{"compound": "Cs2BaNb2O7", "space_group": "C2/m", "method": "DFT-r2SCAN", "V/N [Å^3/atom]": 16.7}
{"compound": "rhombohedral Co₁₃Mn₄Pr₂", "space_group": "R3m", "method": "DFT-r2SCAN", "E_f [eV per atom]": 0.00}
{"compound": "tetragonal Ga₅CoSc (112) surface", "space_group": "P4/mmm", "system": "NM calculation", "method": "DFT-r2SCAN", "surface energy σ [J/m²]": 1.24}
{"compound": "Zr4NiIr", "space_group": "I422", "system": "(211) surface", "method": "the study of adsorption in BEEF-vdW (on RPBE's structures)", "standard deviation of the hydrogen adsorption energy over the BEEF-vdW ensemble [eV]": 0.09}
{"compound": "ZrTi3N4", "space_group": "Cmmm", "method": "DFT-PBEsol", "magnetic moment [μ_B/atom]": 0.00}
{"compound": "tetragonal CdHg₄Se₅ (100) surface", "space_group": "I-4m2", "method": "DFT-r2SCAN", "surface energy σ [J/m²]": 0.23}
{"compound": "monoclinic CuTi₂Si₂", "space_group": "C2/m", "method": "DFT-r2SCAN", "calculated density [g/cm^3]": 5.06, "ΔE vs. competing phases [meV/atom]": 33, "energy of cohesion [eV per atom]": 5.15, "electronic DOS g(EF) [per eV per atom]": 0.51}
{"compound": "orthorhombic KRbTe₂", "space_group": "Pmc2₁", "method": "r²SCAN+rVV10", "bulk elastic modulus [GPa]": 18}
{"compound": "triclinic Al₂MgB₂₈", "space_group": "P1", "method": "DFT-HSE06", "E_f [eV per atom]": -0.11}
{"compound": "triclinic MoLuO₄", "space_group": "P-1", "method": "DFT-HSE06", "computed minimum direct band gap [eV]": 2.29}
{"compound": "BeGa2SiN4", "space_group": "I-42m", "method": "DFT-r2SCAN", "E_f [eV per atom]": -0.97}
{"compound": "orthorhombic Ga₃Ca₇N₂", "space_group": "Cmmm", "method": "DFT-PBEsol", "V/N [Å^3/atom]": 22.5}
{"compound": "orthorhombic Ga₅Ni₂Y", "space_group": "Immm", "method": "DFT-PBEsol", "E_f [eV per atom]": -0.52}
{"compound": "orthorhombic PtFe₅ (101) surface", "space_group": "Cmmm", "method": "DFT-r2SCAN", "surface energy σ [J/m²]": 2.48}
{"compound": "Ti6GaGe", "space_group": "P-6m2", "method": "DFT-r2SCAN", "V/N [Å^3/atom]": 16.0}
{"compound": "rhombohedral ZrMgO₃", "space_group": "R3c", "method": "DFT-r2SCAN", "E_f [eV per atom]": -3.39}
{"compound": "orthorhombic PbCN₂", "space_group": "Pnma", "method": "G0W0 with spin-orbit coupling", "computed electronic band gap [eV]": 2.80}
{"compound": "triclinic CrAl₁₅Y₁₆O₄₈ (1-11) surface", "space_group": "P-1", "method": "DFT-r2SCAN", "surface energy σ [J/m²]": 1.68}
{"compound": "tetragonal Th₄Si₃S (100) surface", "space_group": "I4/mmm", "method": "DFT-r2SCAN", "E_vac − EF [eV]": 3.39}
{"compound": "triclinic Mo₂Sr₅N₇", "space_group": "P-1", "method": "DFT-r2SCAN", "E_f [eV per atom]": -1.11}
{"compound": "SbSiTe3", "space_group": "R-3", "method": "optB86b-vdW", "magnetic moment [μ_B/atom]": 0.00}
{"compound": "CsTl3Bi2", "space_group": "C2/m", "method": "r²SCAN+rVV10", "shear modulus G [GPa]": 7, "Young's modulus E [GPa]": 20}
{"compound": "rhombohedral Ir₃Co₂", "space_group": "R-3m", "method": "DFT-r2SCAN", "shear modulus G [GPa]": 175, "Young's modulus E [GPa]": 440}
{"compound": "hexagonal SnLu₄N₃ (10-13) surface", "space_group": "P6₃/mmc", "method": "DFT-r2SCAN", "remark": "perhaps lowered by a distortion", "surface energy σ [J/m²]": 1.67}